Simulation summary

## interstitial Sr in amorphous La2O3, charge +2, mean over cells
HSE06 on r2SCAN geometries results
remark: not checked against measurements; a learned potential made the glass; a saddle is unconfirmed; the glass settles at the lowest site, which raises the barrier
Em for migration 10 Å away from the lowest-energy site: 6.67 eV

## interstitial Mo in a-SiN:H with 20 at.% H, charge 0, mean over cells
r2SCAN+rVV10 on r2SCAN geometries results
remark: not checked against measurements; the glass is a bond-switching model; a lower path may be missing; the glass settles at the lowest site, which raises the barrier; may be too low, as a lower state was found
Em for migration 10 Å away from the lowest-energy site: 3.35 eV

## excess Rh atom in borophosphosilicate glass with B/Si = 3/14 and P/Si = 2/14, charge 0, mean over cells
r2SCAN results
remark: not checked against measurements; the glass is a bond-switching model
Em for migration 10 Å away from the lowest-energy site: 1.47 eV

## interstitial Rh in amorphous MgSiO3, charge 0, mean over cells
PBEsol on r2SCAN geometries results
remark: not checked against measurements; a learned potential made the glass
Em for migration 10 Å away from the lowest-energy site: 1.50 eV

## interstitial Mg in amorphous ZrSiO4, charge +2, mean over cells
DD-PBE0 on r2SCAN geometries results
remark: not checked against measurements; a learned potential made the glass
Em for migration 10 Å away from the lowest-energy site: 1.95 eV

## extra Ir atom in ordinary-density amorphous SiO2 built by bond switching, charge 0, mean over cells
r2SCAN results
remark: not checked against measurements; the glass is a bond-switching model
Em for migration 10 Å away from the lowest-energy site: 2.21 eV

## sp²-bonded a-BN with one extra Sb atom, charge 0, mean over cells
DD-PBE0 on r2SCAN geometries results
remark: not checked against measurements; the glass is a bond-switching model; the guest binds to a flaw of the glass in some cells; a lower path may be missing; the glass settles at the lowest site, which raises the barrier; may be too low, as a lower state was found
Em for migration 10 Å away from the lowest-energy site: 4.21 eV

## interstitial Ca in amorphous Al3O3N, charge +2, mean over cells
r2SCAN results
remark: not checked against measurements; a learned potential made the glass; the glass settles at the lowest site, which raises the barrier
Em for migration 10 Å away from the lowest-energy site: 3.03 eV